Hg2MgS3 [Cmc2_1], P_{S} center (next to 3 Hg and 1 Mg), sublattice concentration 1/18 / rev-vdW-DF2 / calculated maximum gap around the Fermi energy 0.571 eV / calculated energy gap between occupied and unoccupied states 0.000 eV
RuCu4Al10 [I4/mmm], neutral C interstitial, 30-atom cell / r2SCAN meta-GGA (remark: doubtful: a reported test of magnetic order or of stability may not show what is said of it) / maximum displacement of a host atom from its unrelaxed position 2.645 Å
Ag2FeSnSe4 [Pmn21] / PBEsol+DMFT / largest long-lived d-shell local moment in the paramagnetic state 3.840 Bohr magnetons / maximum equal-time d-shell moment 3.885 Bohr magnetons
OsFe2ZrB2 [Cmmm] / RPA@PBEsol (remark: doubtful: it includes the strain energy of another functional's geometry) / heat of formation -0.4 eV/atom
CuRh [I4_1/amd] / mBEEF (remark: doubtful: it includes the strain energy of another functional's geometry) / heat of formation 0.1 eV/atom
Ta2SbO7F [Cmmm] / SCAN+rVV10 / cell volume per atom 12 Å³ per atom
HgCu2GeTeS3 [Cm] / GGA-PBEsol / mixing energy relative to Cu2HgGeS4 and Cu2HgGeTe4 in the I-42m structure 25.21 meV/atom
ZnCo2Ge [P4/mmm] / r²SCAN+rVV10 / DOS within ~0.2 eV of EF 0.560 states/eV per atom / average electron speed at the Fermi level 2.557 10⁵ m/s